HSE06 gives NpLi2Se3 in Cmmm a calculated band gap of 1.69 eV.

HSE06 gives CoAc2TlO6 in P4mm a calculated band gap of 2.51 eV.

HSE06 gives Zn3Rb2F8 in C2/m a calculated band gap of 6.55 eV.

HSE06 gives C14H28N2O4 in P-1 a calculated band gap of 4.01 eV.

r²SCAN+rVV10 gives LaBrClF in R3m a calculated band gap of 4.37 eV.

HSE06 predicts that BiCaNaO3 in C2/c has a calculated band gap of 3.08 eV.

r2SCAN predicts that Y6GeAs5 in C2/m has a calculated band gap of 0.00 eV.

HSE06 gives Pu2CeO4 in Fd-3m a calculated band gap of 0.00 eV.

HSE06 gives CH7CuN9 in C2/c a calculated band gap of 3.20 eV.

HSE06 gives Cu3TlK2F12 in C2/m a calculated band gap of 0.00 eV.

r²SCAN+rVV10 gives Rb3UPu3S8 in R-3m a calculated band gap of 0.51 eV.

HSE06 predicts that SmNaSe2 in R-3m (remark: 4f levels left out) has a calculated band gap of 2.54 eV.